Mg2AsCl (space group #160), +1.5% biaxial strain parallel to (0001) by DFT-HSE06 => computed energy gap 0.7 eV